First-principles data

HSE predicts that a vacancy of Zn in wurtzite ZnO [P63mc] (charge 0, spin 1, about Cs symmetry, nucleus: Zn with 4 O at 1.93 to 2.01 Å, 2.01 Å from the atom with the most spin, mean of 2 alike) has a zinc-67 nuclear quadrupole coupling constant (NQCC) of 17.2 MHz, an asymmetry parameter of the electric-field-gradient (EFG) tensor of 0.08, a Voronoi spin population of the atom of 0.007 electrons, a net s-electron spin within the atom's projector augmented-wave sphere of -0.005 electrons, a p-projected spin magnetization within the atom's PAW sphere of -0.006 electrons and a d-projected spin magnetization within the atom's PAW sphere of 0.018 electrons. PBEsol on HSE06 geometries predicts that the (Zn$_{Si}$–Fe$_{i}$) defect complex in Si (charge 0, spin 2, about Cs symmetry, nucleus: Zn with 4 Si at 2.29 to 2.48 Å and 1 Fe at 2.41 Å, part of the defect, 2.41 Å from the atom with the most spin) has a zinc-67 nuclear quadrupole coupling constant (NQCC) of -30.3 MHz and a Voronoi spin population of the atom of 0.119 electrons. DD-PBE0 on HSE06 geometries predicts that the (Al$_{Ga}$–N$_{O}$) defect complex in monoclinic indium gallium zinc oxide InGaZnO$_4$ [P2/m, No. 10] (Ga and Zn ordered in rows, charge +2, spin 1/2, on the O site with 2 Ga and 2 Zn at a mean 1.99 Å, about Cs symmetry, nucleus: Zn with 3 O at 1.97 to 1.98 Å and 1 N at 2.12 Å, 2.12 Å from the atom with the most spin, mean of 2 alike) has a zinc-67 nuclear quadrupole coupling constant (NQCC) of 17.2 MHz and a Voronoi spin population of the atom of 0.035 electrons.